Simulation summary

When the gadolinium scandium molybdenum oxide Gd$_3$ScMo$_6$O$_{24}$ (P1) is calculated with HSE06 hybrid DFT, the computed least direct gap is 4.64 eV and the computed band gap with spin-orbit coupling is 4.62 eV.